{"formula": "1 ML H(fcc)/Ru(0001)", "case": "C atom (in C8H21HfO4; bonded to 3 H and C; C-C 1.51 Å) of reacted Hf(OEt)4 (turned into C8H21HfO4 (with H from the slab, on Ru)), coverage 0.63 per nm²", "xc": "r2SCAN on r2SCAN+rVV10 geometries", "remark": "other products may be lower; the hole is probably overscreened in this small cell", "Bader charge of C with the core hole (hole charge included) [e]": -1.11, "number of electrons gained by the adsorbate on core-hole formation from Bader analysis, which overestimates the charge transfer": 0.29}
{"formula": "4H-silicon carbide", "sg": "P63mc", "case": "defect pair of a Cl-for-C substitution and a B-for-C substitution, 4H polytype, charge -2, on the C site with 4 Si at 1.88 to 1.90 Å and the C site with 4 Si at 1.89 Å", "xc": "r²SCAN", "net atomic charge from Bader analysis for one C atom 3.5 Å from the center of the defect [e]": -2.75, "net atomic charge from Bader analysis for one Si atom 4.0 Å from the center of the defect [e]": 1.88, "average Bader charge of 3 C atoms 4.1 Å from the defect center [e]": -2.74, "net atomic charge from Bader analysis for one Si atom 4.5 Å from the center of the defect [e]": 2.73, "net atomic charge from Bader analysis for one C atom 4.5 Å from the center of the defect [e]": -2.80, "net atomic charge from Bader analysis for one C atom 4.7 Å from the center of the defect [e]": -2.74}
{"formula": "bare β-Si3N4(0001)", "case": "C atom (bonded to H, 2 C and Co; one of 5 alike) of intact adsorbed CoCp(CO)2, coverage 0.67 per nm²", "xc": "r2SCAN on r2SCAN+rVV10 geometries", "remark": "the surface is metastable, as it has a lower form", "C Bader charge (ground state) [e]": -0.14, "Bader charge of C with the core hole (hole charge included) [e]": -1.22, "number of electrons gained by the adsorbate on core-hole formation from Bader analysis, which overestimates the charge transfer": 0.38, "initial-state C 1s CLS range over like atoms (max − min) [eV]": 0.34}
{"formula": "α-cristobalite SiO2(101) with 4.9 single silanols per nm²", "case": "C atom (in C9H17N2O3Zr; bonded to H, 2 C and Zr; one of 5 alike) of the adsorbed product of the step O-Zr(C5H5)(NMe2)2* + O3 → O-Zr(C5H5)(NMe2)(NMeCH2-OOOH)* (earlier: ZrCp(NMe2)3 binds at O-H and loses NMe2 as HNMe2), coverage 0.61 per nm²", "xc": "r2SCAN on r2SCAN+rVV10 geometries", "remark": "the product may have lower forms", "C Bader charge (ground state) [e]": -0.21, "initial-state C 1s CLS range over like atoms (max − min) [eV]": 0.23}
{"formula": "hydroxylated wurtzite ZnO(0001) (5.6 bridging OH/nm²)", "case": "C atom (bonded to H and 2 O, and to O of the surface) of intact adsorbed HCOOH, coverage 0.92 per nm²", "xc": "r2SCAN on r2SCAN+rVV10 geometries", "remark": "the slab has an unscreened polarization field; at best metastable, as a reacted form is lower; a bond of the surface opens", "C Bader charge (ground state) [e]": 1.59, "Bader charge of C with the core hole (hole charge included) [e]": 0.46, "number of electrons gained by the adsorbate on core-hole formation from Bader analysis, which overestimates the charge transfer": 0.63}
{"formula": "InGaZnO4 (amorphous, 6.9 surface OH per nm²)", "case": "C atom (in C12H29N3Ta; bonded to 3 H and C; one of 7 alike) of the adsorbed product of the step O-H* + Ta(NtBu)(NEt2)3 → O-Ta(NtBu)(NEt2)2* + HNEt2, coverage 0.86 per nm²", "xc": "r2SCAN on r2SCAN+rVV10 geometries", "remark": "one small patch, and a learned potential made the glass; the surface is metastable, as it has a lower form; the product may have lower forms", "C Bader charge (ground state) [e]": 0.02, "Bader charge of C with the core hole (hole charge included) [e]": -1.09, "number of electrons gained by the adsorbate on core-hole formation from Bader analysis, which overestimates the charge transfer": 0.12, "initial-state C 1s CLS range over like atoms (max − min) [eV]": 0.58}
{"formula": "bare monoclinic HfO2(-111)", "case": "C atom (in C4H9O; bonded to O and 3 C) of reacted tBuOH (split into C4H9O (on Hf) and H (on O)), coverage 0.76 per nm²", "xc": "r2SCAN on r2SCAN+rVV10 geometries", "remark": "other products may be lower", "C Bader charge (ground state) [e]": 0.62, "Bader charge of C with the core hole (hole charge included) [e]": -0.49, "number of electrons gained by the adsorbate on core-hole formation from Bader analysis, which overestimates the charge transfer": 0.18}
{"formula": "Si(100)-(2×1):H,NH2 with one of each on every dimer and all NH2 along the same edge of the row", "case": "C atom (bonded to 3 H and N; one of 8 alike) of intact adsorbed Zr(NMe2)4, coverage 0.85 per nm²", "xc": "r2SCAN on r2SCAN+rVV10 geometries", "C Bader charge (ground state) [e]": 0.41, "Bader charge of C with the core hole (hole charge included) [e]": -0.74, "number of electrons gained by the adsorbate on core-hole formation from Bader analysis, which overestimates the charge transfer": 0.10, "initial-state C 1s CLS range over like atoms (max − min) [eV]": 0.37}
{"formula": "hydroxylated α-Al2O3(0001), with 15.3 bridging OH per nm²", "case": "C atom (in a molecule with no bond to the surface; bonded to H, 2 C and Ru; one of 10 alike) of intact adsorbed RuCp2, coverage 0.73 per nm²", "xc": "r2SCAN on r2SCAN+rVV10 geometries", "C Bader charge (ground state) [e]": -0.08, "Bader charge of C with the core hole (hole charge included) [e]": -1.23, "number of electrons gained by the adsorbate on core-hole formation from Bader analysis, which overestimates the charge transfer": 0.05, "initial-state C 1s CLS range over like atoms (max − min) [eV]": 0.22}
{"formula": "pristine Co(0001)", "case": "C atom (bonded to 2 N, and to Co of the surface) of intact adsorbed 1,3-dimethylimidazol-2-ylidene, coverage 1.19 per nm²", "xc": "r2SCAN on r2SCAN+rVV10 geometries", "C Bader charge (ground state) [e]": 0.78, "Bader charge of C with the core hole (hole charge included) [e]": -0.15, "number of electrons gained by the adsorbate on core-hole formation from Bader analysis, which overestimates the charge transfer": 0.83}